Computed values

Re₃CdGe₂ in No. 191 was studied in DFT-HSE06, where its volume per atom equals 17.8 Å³/atom. Scandium replacing hafnium in Hf₂V₃Rh in No. 166 (on 1 of 8 sublattice sites) was studied in DFT-PBEsol, where its ΔE_sub equals 0.45 eV.